Calculated properties

tetragonal Si3 W5 (No. 140), jump of one host Si atom into a neighboring Si vacancy, diffusion step between symmetry-related 8h Si positions 3.33 Å apart, shift of -0.16, -0.16, -0.5 in fractions of a, b, c by r2SCAN + a wind-force scattering model (remark: this method missed its lab check; its sign is often wrong in transition metals) → electron-wind coefficient K, the wind's effective charge times the resistivity (negative if pushed along the electron flow) (current along the jump) 45 μΩ cm, electron-wind coefficient K, the wind's effective charge times the resistivity (negative if pushed along the electron flow) (current along c) 36 μΩ cm, electron-wind coefficient K, the wind's effective charge times the resistivity (negative if pushed along the electron flow) (current across c) 58 μΩ cm
gaseous MoCl2(PMe3), name: dichloro(trimethylphosphine)molybdenum by ωB97M-V//ωB97X-D3(BJ) → Mo 4d share of the orbital emptied by vertical ionization 71 %, Cl 3p share of the orbital emptied by vertical ionization 26 %, root-mean-square radius of the orbital emptied by vertical ionization 1.6 Å
anatase (TiO$_2$), Cr$_{i}$ center by r2SCAN with HSE06 band edges (remark: a lower state may be missing; an unsure finite-size correction; such peaks were too low in GaN) → emission peak if radiative (electron capture at charge +5) 1.56 eV
gaseous TiCpH3 by PBE0-D3(BJ) → dipole moment 1.97 D, HOMO energy -7.79 eV, computed HOMO-LUMO gap 5.79 eV, zero-point energy 269.8 kJ/mol, standard entropy at 298 K 318 J/(mol K), harmonic wavenumber of the strongest infrared band 1691 cm-1